* C2 Si1 Ti1 (R3m), +2% biaxial strain in (0001), no Poisson relaxation: DFT-PBEsol static dielectric constant ε0 20.1
* Ge1 O8 Si2 Sn1 (Pm), +2% biaxial strain in (001), no Poisson relaxation: rigid-ion Morse (force field) strain energy 13.88 meV atom⁻¹, mean in-plane stress σ∥ (positive = tensile) 11.19 GPa
* K2 O4 W1 (C2/m), 12 GPa: DFT (r2SCAN) calculated direct gap Eg,dir 5.186 eV
* Cd1 Mo1 O6 Te1 (P-42_1m), (001) plane strained biaxially by +1.2%: PBE+D3(BJ) (remark: without LO-TO splitting) highest Γ-point phonon frequency 930 cm^-1
* C1 Si9 (R3m): PET-MAD-S 1.6 (machine-learned potential) elastic stiffness coefficient c44 58.61 GPa, Poisson's ratio (Voigt–Reuss–Hill average) 0.246, empirically estimated Vickers hardness 9.136 GPa, vL (polycrystal) 8.610 km s⁻¹, speed of sound (shear waves, polycrystal) 4.995 km s⁻¹, Debye temperature from elastic constants 628.2 K
* In2 S1 Se1 (P2/m): PBE+D3(BJ) cell volume per atom 24.5 Å3/atom
* NbMo2ReS8 (P-6m2): rVV10 D(E) averaged from about 0.4 eV below to about 0.4 eV above EF 0.409 states/eV per atom, maximum atom-resolved spin moment 0.000 μ_B
* Ir1 Si2 (Fm-3m), +2.4% [001] uniaxial strain: optB88-vdW softest optical mode frequency at q = 0 (negative if unstable) 237.5 cm^-1